Computed values

La1 O1 Sn1(100) surface (P4/nmm, no. 129), 6.1 Å slab
functional: PBEsol
surface energy per unit area: 0.7 J/m^2

α-tin monoxide, Sn-site Pb, on 1 of 16 sublattice sites
functional: r2SCAN+rVV10+SOC
DOS within ~0.4 eV of EF: 0.039 states/eV per atom

Cd1 S1 Se4 Zn4(100) surface (I4̄m2, no. 119), 6.0 Å slab
functional: HSE12
theoretical band gap Eg: 2.9 eV

La2 Pd6 Sn1(101̄1) surface (P3̄m1, no. 164), 7.7 Å slab
functional: r2SCAN+D3(BJ)-ATM
DOS within ~0.2 eV of EF: 0.436 states/eV per atom